We ran PET-OMat-S (machine-learned potential) on Ba2AuN2 [C2/c, #15] and found that its B0 is 34 GPa. When Sc2Sb2Se3S3 [Pm, #6] is calculated with rVV10, the B0 is 35 GPa. When Ag4SiGeTe6 [Cm, #8] is calculated with SevenNet-0 (machine-learned potential), the B0 is 37 GPa. We ran DFT-PBEsol on Zr6Mn7 [R-3m, #166] and found that its B0 is 173 GPa. We ran DFT-PBEsol on Li2BaCaP2 [P-3m1] and found that its B0 is 48 GPa. When Rh4As4Te3Se [R3] is calculated with DFT-PBEsol, the B0 is 140 GPa. When YInSe3 [R3c, #161] is calculated with DFT-PBEsol, the B0 is 62 GPa. When Hf8Co4CuRh3 [I4/mmm, #139] is calculated with PET-OMat-S (machine-learned potential), the B0 is 154 GPa. When TaMo3Rh2Co2 [Fmm2] is calculated with DFT-r2SCAN, the B0 is 271 GPa. We ran MACE-MPA-0 (machine-learned potential) on Hf3Cd2HgGa6 [C2/m, #12] and found that its B0 is 97 GPa. We ran MACE-MPA-0 (machine-learned potential) on Zr4V8W4C7N [Fmm2] and found that its B0 is 251 GPa. When HgZnSe2 [Cm, #8] is calculated with PET-MAD-S 1.6 (machine-learned potential), the B0 is 53 GPa. We ran MACE-MPA-0 (machine-learned potential) on ThPbBr6 [P-31c, #163] and found that its B0 is 13 GPa. When AlGa3P2Sb2 [Pm, #6] is calculated with DFT-PBEsol, the B0 is 65 GPa. When BaV2CoO8 [P-3, #147] is calculated with SevenNet-0 (machine-learned potential) (remark: doubtful: it relaxed to a cell whose proportions differ from the given one's by over 8%), the B0 is 27 GPa. When Au4Mg2SiGeS6Se2 [Cm] is calculated with PET-MAD-S 1.6 (machine-learned potential), the B0 is 42 GPa.